Computed values

| formula | space group | functional | shear modulus (Hill average) [GPa] | Young's modulus (Hill average) [GPa] | highest zone-centre vibration of the computed cell [cm⁻¹] | energy of mixing from WMoGe4 and WMoSi4 in the P4/mmm structure [meV/atom] | Poisson's ratio (Hill average) | longitudinal speed of sound in a polycrystal [km/s] |
|---|---|---|---|---|---|---|---|---|
| W2Mo2Si5Ge3 | I4mm | PET-OMat-S (machine-learned potential) | 143.6 | 343.5 | 389.2 | 28.67 | 0.196 | 6.530 |